When Bi2BrGdO4 in P4/mmm is calculated with DFT-r2SCAN, the phonon contribution to the Helmholtz free energy (T = 50 K) is 45 meV atom⁻¹, the phonon contribution to the Helmholtz free energy (T = 100 K) is 42 meV atom⁻¹, the phonon contribution to the Helmholtz free energy (T = 200 K) is 25 meV atom⁻¹, the phonon contribution to the Helmholtz free energy (T = 298 K) is 0.0 meV atom⁻¹, the phonon contribution to the Helmholtz free energy (T = 600 K) is -118 meV atom⁻¹ and the phonon contribution to the Helmholtz free energy (T = 1000 K) is -333 meV atom⁻¹. When orthorhombic BiF3 is calculated with DFT-r2SCAN, the average frequency weighted by the Bi partial VDOS is 105 cm⁻¹ and the average frequency weighted by the F partial VDOS is 237 cm⁻¹. When Lu2SiO5 in P21/c is calculated with DFT-r2SCAN, the frequency of the strongest IR mode is 971 cm⁻¹, the IIR of the strongest band is 877 km/mol, the total IR intensity is 5963 km/mol and the ωLO,max is 1052 cm⁻¹. When CaMgGe2O6 in C2/c is calculated with DFT-r2SCAN, the mass-specific isochoric heat capacity at 298 K is 0.599 J/(g K). When Gd5O12Y3 in I212121 is calculated with DFT-r2SCAN, the maximum phonon wavenumber is 591 cm⁻¹, the highest LO phonon frequency at Γ is 584 cm⁻¹, the average phonon wavenumber is 299 cm⁻¹, the θD (from mean phonon frequency) is 574 K, the max. phononic bandgap width is 39 cm⁻¹ and the vibrational energy at 0 K is 55.7 meV atom⁻¹. We ran HSE06 + SOC on mobile electrons in As2O6Pb in P-31m and found that its S at carrier concentration 1e+18 cm⁻³ and T = 900 K is -512 μV/K, its S at carrier concentration 1e+19 cm⁻³ and T = 900 K is -316 μV/K and its S at carrier concentration 1e+20 cm⁻³ and T = 900 K is -140 μV/K. We ran DFT-r2SCAN on Ca3Al3SbSi2O14 in P321 and found that its ωLO,max is 1053 cm⁻¹. When Ga2MgSe3Te in P1 (for T = 600 K) is calculated with r2SCAN+rVV10, the frequency ω at which the normalized cumulative κL of 100 nm grains reaches 50% is 42 cm⁻¹ and the frequency ω at which the normalized cumulative κL of 100 nm grains reaches 90% is 90 cm⁻¹. We ran DFT-r2SCAN on Mo3S4 in P-1 and found that its average phonon wavenumber is 263 cm⁻¹, its θD (from mean phonon frequency) is 505 K, its max. phononic bandgap width is 11 cm⁻¹, its vibrational energy at 0 K is 49.0 meV atom⁻¹ and its mass-specific isochoric heat capacity at 298 K is 0.363 J/(g K). We ran r2SCAN+rVV10 on Cu2GaInSe2Te2 in C2 (for T = 300 K) and found that its size of cubic forces relative to harmonic forces in per cent for classical thermal motion is 22, its four-phonon scattering as a percentage of all scattering of heat-carrying phonons is 14 and its off-diagonal contribution to lattice thermal conductivity in percent is 2. We ran DFT-r2SCAN on AsNSrZn2 in Cmcm (remark: without LO-TO splitting) and found that its highest optical phonon frequency at Γ is 731 cm⁻¹. When MgZnGeO4 in P4122 is calculated with DFT-r2SCAN, the mass-specific isochoric heat capacity at 298 K is 0.559 J/(g K). When mobile electrons in O4TaY in P21/c is calculated with r2SCAN + SOC, the S at carrier concentration 1e+18 cm⁻³ and T = 900 K is -662 μV/K, the S at carrier concentration 1e+19 cm⁻³ and T = 900 K is -464 μV/K, the S at carrier concentration 1e+20 cm⁻³ and T = 900 K is -268 μV/K and the S at carrier concentration 1e+21 cm⁻³ and T = 900 K is -84 μV/K. We ran r2SCAN + SOC on Pd3P2S8 in P-3m1 and found that its intrinsic S at 900 K is -360 μV/K. When O9P3Sb in Cc is calculated with DFT-r2SCAN, the ε∞ is 2.71, the lattice contribution to the permittivity ε_latt is 6.08, the refractive index n is 1.65, the double refraction is 0.062, the sub-gap reflectivity R is 0.060 and the electronic part of the polarisability (αel) is 16.8 Å³ per formula unit. When PS2ScSe2 in P-1 (for T = 300 K) is calculated with r2SCAN+rVV10, the median vg (heat carriers, lowest-κ direction) is 1.2 km s⁻¹ and the median τ of heat-carrying phonons along the direction of lowest κ is 25 ps.